{"compound": "2H-ScCuO2", "system": "substitutional vanadium on the Cu site, with 12.5% vanadium", "method": "DFT (PBEsol)", "remark": "doubtful: the moment doesn't fit the electron count, so bands are partly filled on this k-mesh", "total magnetization of the cell [μB]": 2.125, "maximum local spin moment [μB]": 1.430}
{"compound": "HfSn3Se8", "space_group": "P-1", "system": "substitutional P on the Se site (site 1 of 4), sublattice concentration 1/16", "method": "MS0", "remark": "doubtful: the moment doesn't fit the electron count, so bands are partly filled on this k-mesh", "total magnetization of the cell [μB]": 0.777, "maximum local spin moment [μB]": 0.216}
{"compound": "HfPt3S8", "space_group": "C2/m", "system": "substitutional Al on the Pt site (site 2 of 2), sublattice concentration 1/9", "method": "HSE06+D3(BJ)", "remark": "doubtful", "total magnetization of the cell [μB]": 0.249, "maximum local spin moment [μB]": 0.032}
{"compound": "HfSnS3Se", "space_group": "P-1", "system": "substitutional N on the S site (site 1 of 3), sublattice concentration 1/12", "method": "r2SCAN+D3(BJ)", "total magnetization of the cell [μB]": 1, "maximum local spin moment [μB]": 0.772}
{"compound": "Ca3NbN3", "space_group": "Cmcm", "system": "C substituting for N (6-fold site), 1 in 12", "method": "GAM", "remark": "doubtful", "total magnetization of the cell [μB]": 0.000, "maximum local spin moment [μB]": 0.000}
{"compound": "Y2Sc2GaN5", "space_group": "R3m", "system": "substitutional Pb on the Sc site (site 2 of 2), sublattice concentration 1/6", "method": "r2SCAN+rVV10", "total magnetization of the cell [μB]": 1, "maximum local spin moment [μB]": 0.192}
{"compound": "potassium hexafluorouranate(IV)", "space_group": "P-62m", "system": "substitutional Ca on the K site, with 25% calcium", "method": "PBEsol+SOC", "remark": "doubtful: the moment doesn't fit the electron count, so bands are partly filled on this k-mesh", "total magnetization of the cell [μB]": 4.188, "maximum local spin moment [μB]": 2.031, "largest magnitude of the atomic orbital moment μL [μB]": 3.877}
{"compound": "MgVO3", "space_group": "Cmcm", "system": "substitutional Mn on the vanadium site, sublattice concentration 1/8", "method": "DFT (PBEsol)", "total magnetization of the cell [μB]": 10, "maximum local spin moment [μB]": 2.958}
{"compound": "BaWO4", "space_group": "C2/c", "system": "Co substituting for W, 1 in 4", "method": "DFT (r2SCAN)", "total magnetization of the cell [μB]": 3, "maximum local spin moment [μB]": 1.690}
{"compound": "ZnIn6SiN8", "space_group": "P-42m", "system": "substitutional Al on the Si site, sublattice concentration 1/4", "method": "r2SCAN+rVV10", "remark": "doubtful", "total magnetization of the cell [μB]": 1}
{"compound": "ScSi2TaO8", "space_group": "I-4", "system": "neutral Ta-on-Si antisite (site 1 of 2), 24-atom supercell", "method": "SCAN+rVV10", "total magnetization of the cell [μB]": 1, "maximum local spin moment [μB]": 0.381}
{"compound": "NaNiSO4F", "space_group": "C2/c", "system": "neutral vacancy on the F sublattice, 32-atom supercell", "method": "DFT (PBEsol)", "remark": "not the ground state", "total magnetization of the cell [μB]": 7, "maximum local spin moment [μB]": 1.614}